We ran MGGAC on NiCuTe [F-43m] and found that its density of states N(E) averaged over approximately E_F ± 0.2 eV is 0.519 states/eV per atom and its Fermi-surface average of v_F is 6.033 10⁵ m/s.
When Mg4HfGe3O12 [P-1] is calculated with r2SCAN, the θ_D^el is 692.3 K.
We ran r2SCAN on cupric oxide [P42/mmc] (under uniaxial strain of -0.8% in the [100] direction) and found that its c is 5.134 angstrom, its density ρ is 6.178 g/cm3, its mean nearest-neighbour distance is 1.929 angstrom, its shortest Cu–X distance (X in the first shell) is 1.928 angstrom, its largest Cu–ligand distance in the first coordination shell is 1.935 angstrom and its average Poisson strain is 0.201 %. As measured, unstrained CuO (C2/c) has a density of 6.4 g/cm³ (293 to 298 K).
We ran PET-OMAD-S (machine-learned potential) on InGaAl2Sb2As2 [Cm] and found that its polycrystalline longitudinal sound velocity is 4.305 km s⁻¹, its transverse sound velocity v_t of the polycrystalline aggregate is 2.364 km s⁻¹ and its θ_D^el is 261.6 K.
We ran PBEsol on K2CaCd2Te4 [C2/m] and found that its calculated E_g is 1.23 eV.
We ran MACE-MPA-0 (machine-learned potential) on ZnScZr2 [P4mm] (remark: without LO-TO splitting) and found that its top zone-centre optical mode is 167 1/cm.
We ran PET-MAD-S 1.6 (machine-learned potential) on molybdenum monocarbide [Cmcm] (remark: without LO-TO splitting) and found that its top zone-centre optical mode is 584 1/cm.
We ran r2SCAN on wolframite-type MgMoO4 [P2/c] (at 4 GPa) and found that its low-frequency dielectric constant is 13.9. Experiment gives MgMoO4 (C2/m) at ambient pressure a static permittivity of 7.07 (ceramic, at microwave frequency).
We ran r2SCAN on Ca2Co4B4ON [Cmmm] (under uniaxial strain of +1.2% in the [100] direction) and found that its largest O–ligand distance in the first coordination shell is 1.561 angstrom and its average Poisson strain is -0.246 %.
When Rb2PdF3Cl [Amm2] is calculated with PBEsol, the θ_D^el is 189.3 K.
We ran HSE06 on Fr2Ga2Bi2O [C2/m] and found that its lowest optical phonon frequency at Γ (imaginary shown as negative) is 33.73 1/cm.
When lutetium(III) telluride [P21/m] is calculated with revTPSS, the calculated E_g is 0.83 eV.